Task: estimate the DFT (PBEsol) result for the (0001) surface of Ag [R$\bar{3}$m] (4.7 Å thick layer) (remark: doubtful).
Answer: vacuum work function 4.60 eV
Experimentally, Ag (Fm-3m) has a work function of 4.74 eV.